Q: What does GGA-PBEsol give for PdNiGeSi (P21/m)?
A: The electronic DOS in a window of about ±0.4 eV centered on the Fermi energy is 0.337 states/eV per atom.

Task: estimate the r²SCAN result for AlBN2 (P-4m2) (remark: doubtful: the cell and its end members may not have kept one structure).
Answer: enthalpy of mixing ΔH_mix from the F-43m end members BN and AlN 348.8 meV per atom

Q: What does PBE+D3(BJ) give for W2S3Se (Pmn21)?
A: The atomic volume is 18.0 Å^3/atom.

Task: estimate the r²SCAN result for a neutral magnesium monovacancy (site 1 of 2) in MgZnO2 (Cm) (36-site supercell).
Answer: average outward displacement of the defect's nearest neighbors 0.280 Å and displacement d_max of the most displaced host atom 0.538 Å

Task: estimate the PBE+D3(BJ) result for Bi2SSeTe (R3m).
Answer: lattice parameter a 4.167 Å, lattice constant c 28.60 Å, volumetric mass density 7.604 g/cm^3, nearest-neighbor distance averaged over all atoms 2.945 Å and average interlayer distance d 9.534 Å

Q: What does LDA give for the (10-11) surface plane of GeSb2Te4 (GST124) (R-3m) (3.7 Å thick layer)?
A: The work function Φ is 5.01 eV.

Task: estimate the GGA-PBE result for the (100) surface plane of MgCuO2 (Pmn21) (5.0 Å thick layer).
Answer: magnetic moment 0.25 μB/atom

In the lab, MgO (Fm-3m) shows a formation enthalpy of -601.2 kJ/mol (periclase, 298 K).
Q: What does r²SCAN+rVV10 give for MgO (magnesium oxide) (remark: doubtful: it includes the strain energy of another functional's geometry)?
A: The formation energy per atom is -3.08 eV/atom.

Q: What does MACE-MPA-0 (machine-learned potential) give for Ge3SnSi2N8 (Pm) (remark: doubtful: the cell and its end members may not have kept one structure)?
A: The enthalpy of mixing ΔH_mix from the P-6 end members Ge3Si3N8 and Ge3Sn3N8 is 47.11 meV per atom.

Task: estimate the GGA-PBEsol result for the (111) surface plane of L12 Ni3Pt (6.2 Å thick layer).
Answer: magnetic moment 0.62 μB/atom

Task: estimate the PET-MAD-S 1.6 (machine-learned potential) result for the (11-20) surface plane of Ga2AlP3 (P3m1) (3.9 Å thick layer).
Answer: surface energy per unit area 0.75 J m-2

Task: estimate the LDA result for a neutral sulfur-on-copper antisite in Cu2SO4 (copper(I) sulfate) (Fddd) (28-site supercell).
Answer: net μ_spin per cell 1 Bohr magnetons and highest spin moment of any atom 0.327 Bohr magnetons